We ran MACE-MPA-0+D3(BJ) (machine-learned potential) on HfGeSnSiO8 [I-4m2, no. 119] (remark: doubtful: the cell and its end members may not have kept one structure) and found that its E_mix (ref. HfGeSi2O8 and HfGeSn2O8, both I-4m2) is -68.20 meV/atom.